Relaxed structures from a DFT study of N on Si's site next to Te on Si's site in Si (Fd-3m)

They can include metastable forms and reference structures, such as a clean host or a free molecule. Learned potentials proposed many of the starting structures, and made any amorphous part.

A periodic cell (NSi254Te, charge +1), relaxed in HSE06:
256
Lattice="-10.8781 10.8781 10.8781 10.8781 -10.8781 10.8781 10.8781 10.8781 -10.8781" pbc="T T T"
Si 10.893 8.174 -8.165
Si 9.542 6.823 -6.798
Si 5.45 5.482 -5.427
Si 8.16 8.17 -5.448
Si 5.439 10.88 -5.438
Si 5.438 16.314 -5.44
Si 9.542 4.091 -4.067
Si 14.96 4.08 -4.079
Si 6.81 6.824 -4.067
Si 12.244 6.795 -4.091
Si 9.514 9.525 -4.091
Si 6.798 12.241 -4.079
Si 4.079 14.96 -4.08
Si 4.129 4.153 -4.005
Si 10.859 8.14 -2.751
Si 5.45 2.731 -2.677
Si 16.319 2.723 -2.716
Si 8.157 5.438 -2.721
Si 13.595 5.438 -2.721
Si 2.71 5.477 -2.682
Si 5.429 8.171 -2.718
Si 8.157 10.876 -2.721
Si 5.442 13.6 -2.716
Si 12.244 4.068 -1.364
Si 9.512 6.793 -1.366
Si 14.951 6.799 -1.359
Si 6.787 9.526 -1.364
Si 12.208 9.49 -1.396
Si 4.077 12.242 -1.362
Si 9.518 12.232 -1.36
Si 4.078 1.359 -1.346
Si 9.542 1.361 -1.335
Si 6.81 4.091 -1.335
Si 4.08 6.823 -1.335
Si 10.893 -0.006 0.015
Si 2.711 2.722 0.006
Si 8.16 2.71 0.012
Si 13.603 2.715 0.003
Si 5.429 5.441 0.012
Si 10.859 5.408 -0.018
Si 8.126 8.14 -0.018
Si 13.547 8.135 -0.024
Si 2.712 8.174 0.015
Si 10.853 10.828 -0.024
Si 5.434 10.884 0.003
Si 2.717 13.616 -0.019
Si 12.208 6.762 1.331
Si 9.482 9.49 1.331
Si 1.362 12.245 1.349
Si 1.348 1.367 1.363
Si 6.796 1.353 1.365
Si 12.247 1.359 1.369
Si 17.677 1.362 1.355
Si 4.072 4.077 1.365
Si 9.514 4.068 1.367
Si 14.956 4.08 1.362
Si 1.354 6.8 1.362
Si 6.787 6.795 1.367
Si 4.078 9.528 1.369
Si 6.799 12.237 1.362
Si 4.08 14.958 1.355
Si 1.361 17.678 1.355
Si 10.878 -2.724 2.723
Si 2.725 0.006 2.717
Si 8.159 -0.005 2.723
Si 13.602 -0.003 2.725
Si 19.037 0.004 2.714
Si -0.019 2.738 2.718
Si 5.439 2.72 2.722
Si 10.88 2.715 2.726
Si 16.318 2.72 2.719
Si 2.714 5.44 2.723
Si 8.157 5.438 2.718
Si 13.588 5.439 2.71
Si 10.853 8.134 2.669
Si -0.006 8.159 2.723
Si 5.434 8.161 2.726
Si -2.72 10.885 2.727
Si 2.716 10.884 2.725
Si 8.158 10.869 2.71
Si 0.005 13.6 2.711
Si 5.439 13.599 2.719
Si 2.723 16.318 2.715
Si -2.682 16.355 2.71
Si 14.956 -4.065 4.079
Si 1.369 -1.35 4.079
Si 6.799 -1.364 4.081
Si 12.226 -1.356 4.086
Si 17.674 -1.354 4.073
Si -1.362 1.364 4.077
Si 4.081 1.362 4.081
Si 9.516 1.358 4.084
Si 14.959 1.361 4.081
Si -4.081 4.082 4.08
Si 1.354 4.08 4.081
Si 6.798 4.08 4.082
Si 12.239 4.08 4.079
Si -1.365 6.798 4.08
Si 4.077 6.797 4.084
Si 9.518 6.799 4.074
Si 14.954 6.792 4.077
Si 1.362 9.507 4.086
Si 6.799 9.521 4.079
Si -1.347 12.237 4.079
Si 4.08 12.24 4.081
Si 9.511 12.235 4.077
Si -4.005 15.032 4.13
Si 1.365 14.955 4.073
Si 5.441 -5.435 5.442
Si 2.725 -2.717 5.435
Si 8.154 -2.722 5.445
Si 13.589 -2.714 5.441
Si 0.002 0.006 5.435
Si 5.44 0 5.439
Si -2.716 2.722 5.442
Si 2.719 2.721 5.439
Si 8.162 2.723 5.442
Si 13.597 2.72 5.44
Si -0.004 5.435 5.445
Si 5.442 5.443 5.442
Si 10.886 5.454 5.429
Si -2.725 8.153 5.44
Si 8.173 8.167 5.429
Si 0.005 10.87 5.441
Si 5.439 10.878 5.44
Si 2.721 13.598 5.44
Si 8.156 13.597 5.438
Si 0.011 16.319 5.43
Si 10.859 -0.002 5.458
Si 2.717 8.14 5.458
Si -2.678 13.609 5.451
Si -5.283 10.828 5.596
Si 12.253 6.881 6.715
Si 9.6 9.534 6.715
Si 9.51 -6.798 6.799
Si 6.793 -4.071 6.81
Si 12.23 -4.076 6.801
Si 4.078 -1.358 6.8
Si 9.485 -1.356 6.828
Si 14.95 -1.354 6.797
Si 1.361 1.359 6.8
Si 6.797 1.361 6.802
Si 12.233 1.362 6.799
Si -1.352 4.074 6.81
Si 4.079 4.079 6.802
Si 9.526 4.09 6.794
Si -4.079 6.791 6.799
Si 1.362 6.766 6.829
Si 6.809 6.807 6.794
Si -1.357 9.511 6.801
Si 4.081 9.514 6.799
Si 1.365 12.231 6.797
Si 6.801 12.239 6.798
Si -4.006 12.289 6.873
Si 13.596 5.487 8.107
Si 10.892 8.173 8.131
Si 8.206 10.878 8.107
Si 8.153 -5.434 8.163
Si 5.428 -2.711 8.173
Si 10.863 -2.717 8.166
Si 2.71 -0.009 8.158
Si 8.106 -0.001 8.206
Si 13.592 0.004 8.16
Si 0.008 2.709 8.173
Si 5.438 2.719 8.156
Si 10.875 2.726 8.155
Si -2.716 5.433 8.163
Si 2.718 5.388 8.206
Si 8.162 5.444 8.153
Si 0.002 8.144 8.166
Si -5.439 8.153 8.154
Si 5.445 8.156 8.155
Si -8.152 10.885 8.159
Si -2.682 10.869 8.196
Si 2.723 10.873 8.16
Si 0.011 13.589 8.16
Si 6.793 -6.788 9.526
Si 12.23 -6.797 9.521
Si 9.498 -4.069 9.528
Si 12.232 -1.358 9.52
Si 4.076 1.357 9.511
Si 9.513 1.361 9.517
Si -4.069 4.074 9.526
Si 6.799 4.08 9.51
Si 12.24 4.109 9.486
Si -6.798 6.798 9.514
Si -1.35 6.779 9.528
Si 4.08 6.794 9.517
Si 9.528 6.809 9.499
Si -4.078 9.511 9.521
Si 1.361 9.513 9.519
Si 6.828 9.522 9.486
Si 4.083 12.236 9.516
Si 6.715 -1.344 9.6
Si 1.375 3.996 9.6
Si 10.878 -10.874 10.873
Si 8.155 -8.152 10.875
Si 5.428 -5.424 10.887
Si 10.863 -5.432 10.88
Si 8.13 -2.705 10.892
Si 10.872 0.004 10.879
Si -2.706 2.709 10.887
Si 8.153 2.72 10.872
Si -5.434 5.435 10.875
Si 0.014 5.411 10.893
Si 5.439 5.434 10.872
Si 10.88 5.446 10.864
Si -2.713 8.144 10.881
Si -8.156 8.159 10.873
Si 2.723 8.154 10.879
Si 8.165 8.161 10.864
Si -5.437 10.87 10.884
Si 5.457 10.876 10.859
Si 5.285 0.003 10.99
Si 2.722 2.566 10.99
Si 9.485 -6.769 12.241
Si 9.512 -1.357 12.241
Si 6.79 1.346 12.232
Si 4.065 4.072 12.232
Si 9.521 4.081 12.231
Si -4.05 6.766 12.241
Si 1.362 6.793 12.241
Si 6.8 6.802 12.231
Si -6.793 9.507 12.241
Si -1.359 9.513 12.24
Si 4.085 9.522 12.227
Si 9.519 9.52 12.233
Si 6.715 -3.997 12.253
Si 3.699 -1.253 12.345
Si 1.466 0.98 12.345
Si -1.278 3.996 12.253
N 2.285 -0.434 13.164
Si 5.596 2.877 13.547
Si 8.106 -5.392 13.597
Si 5.286 -2.607 13.601
Si 0.112 2.567 13.6
Si -2.673 5.388 13.597
Si 2.726 5.439 13.605
Si -5.421 8.14 13.596
Si 5.441 8.164 13.589
Si 1.466 -1.253 14.578
Si 6.791 -1.365 14.943
Si 1.354 4.072 14.943
Te 4.082 1.362 14.959
Si -4.077 4.079 14.958
Si -6.795 6.797 14.955
Si -1.361 6.794 14.958
Si 2.722 -2.608 16.164
Si 0.112 0.003 16.164
Si -0.006 5.434 16.318
Si 2.669 2.876 16.474
Si 4.065 -1.365 17.669
Si 1.354 1.346 17.669
Si -0.006 2.72 19.031
Si 1.362 -1.357 20.391
Si -1.361 1.361 20.392

A periodic cell (NSi254Te, charge +1), relaxed in DD-r2SCAN (8.5% exact exchange):
256
Lattice="-10.8755 10.8755 10.8755 10.8755 -10.8755 10.8755 10.8755 10.8755 -10.8755" pbc="T T T"
Si 10.889 8.171 -8.164
Si 9.539 6.821 -6.797
Si 5.448 5.479 -5.427
Si 8.157 8.167 -5.448
Si 5.436 10.877 -5.438
Si 9.539 4.089 -4.067
Si 6.807 6.821 -4.067
Si 12.24 6.792 -4.091
Si 9.51 9.522 -4.091
Si 6.795 12.237 -4.079
Si 4.126 4.151 -4.005
Si 10.856 8.138 -2.751
Si 5.448 2.73 -2.678
Si 16.314 2.721 -2.716
Si 8.154 5.436 -2.721
Si 13.591 5.435 -2.721
Si 2.708 5.475 -2.682
Si 5.427 8.167 -2.718
Si 8.153 10.873 -2.721
Si 5.439 13.596 -2.716
Si 12.24 4.066 -1.364
Si 9.508 6.79 -1.366
Si 14.946 6.795 -1.361
Si 6.784 9.522 -1.364
Si 12.204 9.486 -1.396
Si 4.075 12.238 -1.362
Si 9.514 12.228 -1.361
Si 4.078 17.671 -1.365
Si 4.076 1.358 -1.347
Si 9.539 1.36 -1.336
Si 6.807 4.089 -1.336
Si 4.078 6.821 -1.336
Si 10.889 -0.007 0.015
Si 2.709 2.72 0.005
Si 8.157 2.709 0.011
Si 13.599 2.713 0.002
Si 5.427 5.439 0.011
Si 10.856 5.406 -0.019
Si 8.124 8.138 -0.019
Si 13.543 8.13 -0.026
Si 2.711 8.171 0.015
Si 10.848 10.825 -0.026
Si 5.431 10.881 0.002
Si 2.715 13.612 -0.019
Si 12.204 6.76 1.33
Si 9.478 9.486 1.33
Si 1.361 12.241 1.348
Si 1.347 1.365 1.362
Si 6.794 1.352 1.364
Si 12.242 1.358 1.368
Si 17.671 1.36 1.354
Si 4.07 4.076 1.364
Si 9.51 4.066 1.366
Si 14.952 4.078 1.361
Si 1.353 6.798 1.361
Si 6.784 6.792 1.366
Si 4.076 9.524 1.368
Si 6.796 12.234 1.361
Si 4.078 14.953 1.354
Si 1.36 17.673 1.354
Si 2.722 0.004 2.716
Si 8.156 -0.006 2.722
Si 13.598 -0.003 2.723
Si 19.032 0.003 2.713
Si -0.02 2.736 2.716
Si 5.436 2.718 2.72
Si 10.876 2.713 2.724
Si 16.313 2.718 2.718
Si 2.712 5.438 2.722
Si 8.153 5.435 2.716
Si 13.583 5.436 2.709
Si 10.849 8.13 2.668
Si -0.007 8.156 2.722
Si 5.431 8.158 2.724
Si -2.72 10.882 2.725
Si 2.715 10.88 2.723
Si 8.154 10.865 2.709
Si 0.004 13.596 2.71
Si 5.436 13.595 2.718
Si 2.721 16.314 2.713
Si -2.683 16.35 2.709
Si 14.952 -4.066 4.077
Si 1.367 -1.351 4.077
Si 6.796 -1.365 4.079
Si 12.222 -1.357 4.084
Si 17.669 -1.355 4.071
Si -1.363 1.363 4.076
Si 4.078 1.36 4.079
Si 9.512 1.356 4.082
Si 14.954 1.36 4.079
Si 1.353 4.078 4.079
Si 6.795 4.077 4.081
Si 12.235 4.078 4.077
Si -1.366 6.795 4.079
Si 4.075 6.794 4.082
Si 9.514 6.795 4.072
Si 14.949 6.79 4.075
Si 1.361 9.504 4.084
Si 6.796 9.517 4.077
Si -1.348 12.234 4.077
Si 4.078 12.236 4.079
Si 9.508 12.231 4.075
Si -4.006 15.027 4.127
Si 1.363 14.951 4.071
Si 5.439 -5.435 5.44
Si 2.723 -2.717 5.432
Si 8.151 -2.723 5.443
Si 13.585 -2.714 5.439
Si 0.001 0.005 5.432
Si 5.437 -0.001 5.437
Si -2.717 2.721 5.44
Si 2.717 2.719 5.437
Si 8.158 2.721 5.44
Si 13.592 2.718 5.438
Si -0.005 5.433 5.443
Si 5.439 5.44 5.44
Si 16.31 5.435 5.436
Si 10.882 5.451 5.427
Si -2.725 8.149 5.438
Si 8.169 8.164 5.427
Si 0.004 10.866 5.439
Si 5.436 10.874 5.438
Si -2.679 13.605 5.449
Si 2.719 13.594 5.437
Si 8.153 13.592 5.436
Si 0.01 16.314 5.428
Si 10.855 -0.003 5.455
Si 2.715 8.137 5.455
Si -5.281 10.822 5.595
Si 12.248 6.877 6.714
Si 9.595 9.53 6.714
Si 9.506 -6.798 6.797
Si 6.79 -4.072 6.807
Si 12.226 -4.076 6.798
Si 4.076 -1.358 6.797
Si 9.482 -1.357 6.825
Si 14.946 -1.355 6.795
Si 1.36 1.358 6.797
Si 6.795 1.359 6.8
Si 12.229 1.36 6.797
Si -1.353 4.072 6.807
Si 4.077 4.076 6.8
Si 9.522 4.088 6.791
Si 14.953 4.081 6.795
Si -4.08 6.788 6.797
Si 1.361 6.764 6.825
Si 6.806 6.804 6.791
Si -1.358 9.508 6.798
Si 4.078 9.51 6.797
Si 1.363 12.228 6.795
Si 6.799 12.235 6.795
Si 4.08 14.953 6.796
Si -4.006 12.283 6.87
Si 13.592 5.483 8.105
Si 10.888 8.17 8.128
Si 8.201 10.874 8.105
Si 8.149 -5.434 8.16
Si 5.426 -2.712 8.17
Si 10.86 -2.717 8.163
Si 2.708 -0.01 8.155
Si 8.104 -0.002 8.202
Si 13.588 0.003 8.157
Si 0.007 2.707 8.17
Si 5.435 2.717 8.154
Si 10.871 2.724 8.152
Si -2.716 5.431 8.16
Si 2.717 5.386 8.202
Si 8.159 5.441 8.15
Si -5.438 8.149 8.152
Si 0.001 8.142 8.163
Si 5.442 8.153 8.152
Si -8.151 10.882 8.156
Si -2.683 10.865 8.194
Si 2.721 10.869 8.157
Si 0.01 13.584 8.158
Si 6.79 -6.788 9.523
Si 12.226 -6.796 9.519
Si 9.495 -4.069 9.525
Si 12.228 -1.358 9.517
Si 4.074 1.355 9.509
Si 9.51 1.359 9.514
Si -4.069 4.072 9.523
Si 6.796 4.078 9.507
Si 12.236 4.106 9.483
Si -1.351 6.777 9.525
Si 4.078 6.792 9.514
Si 9.524 6.806 9.496
Si -4.078 9.508 9.519
Si 1.36 9.51 9.517
Si 6.824 9.518 9.483
Si 4.081 12.232 9.513
Si 9.513 12.235 9.511
Si 6.713 -1.346 9.596
Si 1.372 3.995 9.596
Si 8.151 -8.152 10.872
Si 5.426 -5.424 10.883
Si 10.86 -5.431 10.877
Si 8.127 -2.706 10.889
Si 10.869 0.003 10.876
Si -2.706 2.707 10.883
Si 8.151 2.719 10.869
Si -5.433 5.433 10.872
Si 0.012 5.409 10.889
Si 5.437 5.433 10.869
Si 10.876 5.444 10.861
Si -2.713 8.142 10.877
Si -8.155 8.156 10.87
Si 2.721 8.151 10.876
Si 8.162 8.158 10.861
Si -5.437 10.866 10.88
Si 5.454 10.873 10.856
Si 5.284 0.002 10.986
Si 2.72 2.566 10.986
Si 9.482 -6.769 12.237
Si 6.713 -3.999 12.249
Si 9.508 -1.358 12.237
Si 6.788 1.345 12.228
Si -1.28 3.995 12.249
Si 4.063 4.07 12.228
Si 9.518 4.079 12.227
Si -4.051 6.764 12.237
Si 1.361 6.79 12.237
Si 6.797 6.8 12.227
Si -6.792 9.504 12.237
Si -1.36 9.51 12.236
Si 4.083 9.518 12.223
Si 9.516 9.517 12.229
Si 3.698 -1.255 12.339
Si 1.463 0.98 12.339
N 2.279 -0.439 13.155
Si 5.594 2.876 13.541
Si 8.104 -5.392 13.593
Si 5.284 -2.609 13.596
Si 0.109 2.566 13.596
Si -2.674 5.386 13.593
Si 2.724 5.437 13.601
Si -5.421 8.137 13.592
Si -0.001 8.151 13.597
Si 5.438 8.161 13.586
Si 1.463 -1.255 14.575
Si 6.788 -1.367 14.94
Si 1.352 4.07 14.94
Si 6.794 -6.795 14.954
Te 4.078 1.36 14.954
Si -4.077 4.076 14.954
Si -6.795 6.794 14.951
Si -1.362 6.792 14.954
Si 2.72 -2.609 16.161
Si 0.109 0.002 16.161
Si -0.008 5.433 16.314
Si 2.664 2.876 16.47
Si 4.063 -1.366 17.665
Si 1.352 1.345 17.665
Si -0.008 2.719 19.027
Si 1.361 -1.358 20.385
Si -0.001 0.003 21.745

A periodic cell (NSi254Te, charge +1), relaxed in r2SCAN:
256
Lattice="-10.8885 10.8885 10.8885 10.8885 -10.8885 10.8885 10.8885 10.8885 -10.8885" pbc="T T T"
Si 10.902 8.181 -8.173
Si 9.55 6.829 -6.805
Si 8.167 8.177 -5.454
Si 5.454 5.485 -5.433
Si 5.443 10.89 -5.445
Si 9.55 4.094 -4.072
Si 6.816 6.829 -4.072
Si 12.255 6.8 -4.095
Si 9.522 9.533 -4.095
Si 6.803 12.252 -4.084
Si 4.131 4.156 -4.01
Si 10.869 8.147 -2.754
Si 5.454 2.733 -2.681
Si 16.334 2.724 -2.719
Si 8.163 5.442 -2.724
Si 13.607 5.441 -2.725
Si 2.711 5.481 -2.685
Si 5.434 8.177 -2.721
Si 8.163 10.886 -2.725
Si 5.446 13.612 -2.719
Si 12.255 4.071 -1.366
Si 9.52 6.798 -1.368
Si 14.964 6.803 -1.363
Si 6.792 9.533 -1.366
Si 12.219 9.498 -1.398
Si 9.525 12.243 -1.363
Si 4.079 12.253 -1.364
Si 4.082 17.692 -1.366
Si 4.081 1.36 -1.348
Si 9.55 1.361 -1.338
Si 6.816 4.094 -1.337
Si 4.083 6.829 -1.338
Si 10.902 -0.007 0.015
Si 2.712 2.724 0.005
Si 8.167 2.712 0.011
Si 13.615 2.717 0.002
Si 5.434 5.445 0.011
Si 10.869 5.412 -0.019
Si 8.133 8.147 -0.019
Si 13.559 8.14 -0.026
Si 2.714 8.181 0.015
Si 10.861 10.837 -0.026
Si 5.438 10.894 0.002
Si 2.719 13.628 -0.019
Si 12.219 6.768 1.332
Si 9.489 9.498 1.332
Si 1.362 12.255 1.35
Si 1.349 1.367 1.363
Si 6.802 1.354 1.366
Si 12.257 1.36 1.37
Si 17.693 1.362 1.356
Si 4.075 4.08 1.366
Si 9.522 4.071 1.367
Si 14.97 4.083 1.362
Si 1.354 6.806 1.363
Si 6.792 6.8 1.367
Si 4.081 9.536 1.37
Si 6.804 12.248 1.362
Si 4.083 14.971 1.356
Si 1.362 17.694 1.355
Si 2.726 0.004 2.719
Si 8.166 -0.006 2.725
Si 13.614 -0.003 2.727
Si 19.054 0.003 2.716
Si -0.02 2.739 2.72
Si 5.443 2.721 2.723
Si 10.889 2.717 2.728
Si 16.332 2.722 2.721
Si 2.715 5.445 2.725
Si 8.163 5.441 2.72
Si 13.6 5.443 2.712
Si 10.861 8.14 2.671
Si -0.007 8.166 2.725
Si 5.438 8.168 2.728
Si -2.724 10.895 2.728
Si 2.718 10.893 2.727
Si 8.164 10.878 2.712
Si 0.004 13.612 2.713
Si 5.443 13.611 2.721
Si 2.724 16.333 2.716
Si -2.686 16.369 2.712
Si 14.969 -4.071 4.082
Si 1.369 -1.353 4.082
Si 6.804 -1.367 4.084
Si 12.237 -1.359 4.089
Si 17.69 -1.357 4.076
Si -1.365 1.364 4.08
Si 4.083 1.362 4.084
Si 9.524 1.358 4.087
Si 14.972 1.362 4.084
Si 1.355 4.083 4.084
Si 6.803 4.082 4.086
Si 12.25 4.083 4.082
Si -1.367 6.803 4.083
Si 4.079 6.802 4.087
Si 9.525 6.803 4.077
Si 14.967 6.798 4.079
Si 1.362 9.516 4.089
Si 6.804 9.528 4.082
Si -1.349 12.248 4.082
Si 9.519 12.246 4.079
Si 4.083 12.25 4.084
Si -4.011 15.044 4.132
Si 1.365 14.969 4.076
Si 5.445 -5.442 5.447
Si 2.727 -2.721 5.439
Si 8.161 -2.726 5.45
Si 13.601 -2.718 5.446
Si 0.001 0.005 5.439
Si 5.444 -0.001 5.444
Si -2.72 2.724 5.447
Si 2.72 2.722 5.444
Si 8.168 2.724 5.446
Si 13.609 2.722 5.445
Si -0.005 5.44 5.45
Si 5.446 5.447 5.446
Si 16.33 5.441 5.442
Si 10.895 5.458 5.433
Si -2.728 8.159 5.445
Si 8.179 8.174 5.433
Si 0.004 10.879 5.446
Si 5.443 10.887 5.445
Si 2.722 13.61 5.444
Si 8.163 13.608 5.442
Si 0.01 16.334 5.434
Si 10.868 -0.003 5.462
Si 2.719 8.147 5.462
Si -2.682 13.621 5.455
Si -5.287 10.834 5.602
Si 12.262 6.885 6.722
Si 9.606 9.541 6.722
Si 9.518 -6.806 6.805
Si 6.799 -4.076 6.815
Si 12.241 -4.081 6.807
Si 4.081 -1.36 6.805
Si 9.494 -1.359 6.834
Si 14.964 -1.357 6.803
Si 1.361 1.36 6.805
Si 6.803 1.361 6.808
Si 12.243 1.362 6.805
Si -1.355 4.077 6.815
Si 4.082 4.081 6.808
Si 9.533 4.093 6.799
Si 14.971 4.085 6.804
Si -4.084 6.796 6.805
Si 1.362 6.772 6.834
Si 6.814 6.812 6.8
Si -1.359 9.519 6.807
Si 4.083 9.522 6.805
Si 1.365 12.242 6.803
Si 6.807 12.249 6.804
Si 4.085 14.97 6.804
Si -4.011 12.298 6.878
Si 13.608 5.49 8.115
Si 10.901 8.179 8.138
Si 8.211 10.887 8.115
Si 8.159 -5.441 8.17
Si 5.432 -2.715 8.18
Si 10.873 -2.72 8.173
Si 2.711 -0.01 8.165
Si 8.114 -0.001 8.212
Si 13.604 0.003 8.167
Si 0.007 2.711 8.18
Si 5.441 2.72 8.164
Si 10.884 2.727 8.162
Si -2.719 5.438 8.17
Si 2.72 5.393 8.212
Si 8.169 5.448 8.16
Si -5.445 8.159 8.162
Si 0.001 8.151 8.173
Si 5.449 8.163 8.162
Si -8.161 10.895 8.166
Si -2.686 10.878 8.203
Si 2.724 10.882 8.167
Si 0.01 13.601 8.168
Si 6.799 -6.796 9.534
Si 12.241 -6.804 9.53
Si 9.507 -4.074 9.537
Si 12.243 -1.36 9.528
Si 4.078 1.357 9.52
Si 9.521 1.361 9.525
Si -4.074 4.077 9.534
Si 6.804 4.083 9.519
Si 12.251 4.111 9.495
Si -1.353 6.785 9.536
Si 4.082 6.8 9.525
Si 9.536 6.814 9.508
Si -4.083 9.519 9.53
Si 1.362 9.521 9.528
Si 6.833 9.529 9.495
Si 4.086 12.247 9.525
Si 9.525 12.25 9.522
Si 6.721 -1.348 9.607
Si 1.374 4 9.607
Si 8.161 -8.161 10.885
Si 5.432 -5.431 10.896
Si 10.873 -5.438 10.89
Si 8.137 -2.709 10.902
Si 10.882 0.003 10.889
Si -2.71 2.711 10.896
Si 8.161 2.723 10.881
Si -5.44 5.44 10.885
Si 0.012 5.416 10.902
Si 5.444 5.439 10.881
Si 10.889 5.451 10.874
Si -8.165 8.166 10.883
Si -2.716 8.151 10.89
Si 2.724 8.16 10.889
Si 8.172 8.168 10.874
Si -5.444 10.879 10.893
Si 5.461 10.886 10.869
Si 5.292 0.002 10.999
Si 2.723 2.57 10.999
Si 6.797 1.347 12.242
Si 4.068 4.076 12.242
Si 9.529 4.084 12.242
Si 6.806 6.808 12.242
Si 4.088 9.529 12.238
Si 9.527 9.529 12.244
Si 9.494 -6.777 12.252
Si 6.721 -4.004 12.263
Si 9.52 -1.359 12.252
Si -1.282 4 12.263
Si -4.056 6.772 12.252
Si 1.362 6.799 12.252
Si -6.8 9.516 12.252
Si -1.361 9.521 12.251
Si 3.704 -1.258 12.353
Si 1.463 0.983 12.352
N 2.279 -0.442 13.169
Si 8.114 -5.399 13.609
Si 5.292 -2.612 13.612
Si 0.109 2.57 13.612
Si 5.601 2.88 13.556
Si -2.677 5.393 13.609
Si 2.727 5.444 13.617
Si -5.428 8.147 13.608
Si -0.001 8.16 13.613
Si 5.445 8.171 13.602
Si 1.463 -1.258 14.594
Si 6.803 -6.803 14.972
Si 6.797 -1.368 14.958
Te 4.079 1.357 14.968
Si -4.082 4.081 14.972
Si 1.353 4.076 14.958
Si -6.803 6.802 14.969
Si -1.364 6.8 14.972
Si 2.723 -2.612 16.181
Si 0.109 0.002 16.181
Si -0.008 5.439 16.333
Si 2.666 2.88 16.491
Si 4.068 -1.368 17.686
Si 1.353 1.347 17.686
Si -0.008 2.723 19.05
Si 1.362 -1.359 20.409
Si -0.001 0.003 21.771
